DFT results

* Zr₂Ru₃Ni (space group R3̄m, #166): BEEF-vdW theoretical band-gap energy 0.00 eV
* Nb₈Re (space group I4/mmm, #139), P = 12 GPa: HSE06 theoretical band-gap energy 0.00 eV
* Rb₂K₂ZnP₂ (space group R3̄m, #166), ε = +3.6% along [11̄00], all other strain components zero: PBEsol E_strained − E_unstrained 3.730 meV atom⁻¹, tension-positive uniaxial stress 0.946 GPa
* Cu2Se3 (space group R-3m), on the lattice of Cu2Te3: r2SCAN+D3(BJ) average nearest-neighbor distance 2.523 angstrom, average first-shell bond length around the Se site 2.599 angstrom
* Ta2SnS4Se2 (space group P3m1), +2.4% biaxial strain in the (0001) plane: LDA (VWN) density of states within about 0.2 eV of the Fermi energy 0.736 states/eV per atom
* InBAsSb (space group P4/mmm, #123): LDA (remark: without LO-TO splitting) highest Γ-point phonon frequency 230 cm⁻¹
* Ti₂Ir₃CuSi₄ (space group P4̄m2, #115), constrained to the Zr₂Ir₃CuSi₄ lattice: r2SCAN bulk modulus K 151 GPa
* IrAl3 (space group P63/mmc): rSCAN volume per atom 15.2 Å³/atom
* InGaB₂As₄ (space group P1, #1), under biaxial strain of +0.75% in the (001) plane: GW (G0W0@HSE06) theoretical smallest valence-to-conduction band gap at the same k-point 0.761 eV
* Fe₆CGe₂ (space group P6̄2m, #189): HSE06 (remark: doubtful: the cell isn't fully relaxed) theoretical band-gap energy 0.00 eV
* HfZr₂TiO₈ (space group C222, #21), under biaxial strain of +3% in the (010) plane: DSH theoretical smallest valence-to-conduction band gap at the same k-point 5.489 eV
* Ga₅Al₃Se₇S (space group P3m1, #156): r2SCAN+D3(BJ) volume per atom 24.2 Å³/atom
* HfTi2VN4 (space group Cm), on the lattice of HfZr2VN4: PBEsol density of states within about 0.4 eV of the Fermi energy 0.507 states/eV per atom, largest on-site spin moment 1.213 μB
* TiMo7 (space group Cmmm): r2SCAN maximum distance from Mo to its first-shell neighbors 2.747 angstrom
* FeCoSi (space group P6₃/mmc, #194): PBEsol enthalpy of formation -0.44 eV per atom
* Hf5Os4Co (space group P4/mmm), -1.5% biaxial strain in the (001) plane: r2SCAN (remark: doubtful) density of states within about 0.2 eV of the Fermi energy 0.393 states/eV per atom
* bismuth oxyfluoride (space group R3̄m, #166), +1.5% [11̄00]/[0001] shear strain: r2SCANh theoretical band-gap energy 4.24 eV [experiment: unstrained BiOF (matlockite (PbFCl) type, P4/nmm): band gap = 3.6 eV]
* Ca₂LaIr (space group Cmcm, #63): HSE06 enthalpy of formation -0.42 eV per atom
* TiSnTaS₆ (space group R3, #146): LDA theoretical band-gap energy 0.00 eV
* In₄BPAs₄ (space group Imm2, #44): r2SCAN density of states within about 0.2 eV of the Fermi energy 0.044 states/eV per atom
* GaAl₃BP₅ (space group R3m, #160), (101̄0) biaxial strain, ε∥ = +1%, ε⊥ = 0: HSE06 theoretical band-gap energy 1.79 eV
* Ni3Sb4 (space group C2/m), at 5 GPa: MVS density of states within about 0.2 eV of the Fermi energy 0.463 states/eV per atom
* Mg₄Rh₂NiAu (space group R3̄m, #166): mBEEF (remark: doubtful: it includes the strain energy of another functional's geometry) enthalpy of formation -0.56 eV per atom
* HfZrCo2Zn2 (space group Amm2): PBEsol density of states within about 0.2 eV of the Fermi energy 0.564 states/eV per atom